Computed values

* H-terminated Ge(001)-(2×1) except at the reaction site, reaction Sb(CH3)3(g) → Sb(CH3)2* + CH3* (dissociative adsorption) at the two atoms of one dimer (bare Ge and bare Ge), lateral cell area of 2.56 nm²: transition-state theory on r2SCAN+rVV10 (remark: this method missed its lab check on barriers; one fragment hasn't reached its own site) log10 of the rate of crossing the barrier in s⁻¹ (from the gas at 1 Torr, per free site, 300 °C) -1.5, log10 of the rate of crossing the barrier in s⁻¹ (from the gas at 1 Torr, per free site, 400 °C) -1.2, log10 of the rate of crossing the barrier in s⁻¹ (from the gas at 1 Torr, per free site, 500 °C) -0.9, log10 of the rate constant of crossing the barrier in s⁻¹ (from the adsorbed state, 300 °C) -1.3, log10 of the rate constant of crossing the barrier in s⁻¹ (from the adsorbed state, 400 °C) 0.8, log10 of the rate constant of crossing the barrier in s⁻¹ (from the adsorbed state, 500 °C) 2.3
* monoclinic HfO2, Hf-site W complexed with Hf-site Al, charge -1, spin 1, about C1 symmetry, nucleus: Hf with 7 O at 2.02 to 2.32 Å, 3.35 Å from the atom with the most spin: DD-PBE0 on HSE06 geometries net spin on the atom (in its Voronoi cell) 0.004 electrons
* SiH3–Cl bond-breaking step SiH3Cl* → SiH3* + Cl* on Si-terminated NiSi2(111) with 7.8 CO nm⁻² preadsorbed, lateral cell area: 1.15 nm²: harmonic transition-state theory on r2SCAN+rVV10//rev-vdW-DF2 (remark: the same calculation in rev-vdW-DF2 missed its lab check on clean surfaces' barriers; the layer has a lower arrangement that the search missed; the surface itself rearranges; counts from the reactant's rearranged layer; the top may be too high, as its layer is in a higher form than the reactant's; the layer is metastable) log10 of the reaction probability per collision from the gas (300 °C, if the layer doesn't block it) -11.8
* gaseous BiS, name: bismuth monosulfide: binary-encounter-Bethe (BEB) theory on G0W0 levels//ωB97X-D3(BJ) (remark: not checked against measurements) electron energy at the peak of the ionization cross section 50 eV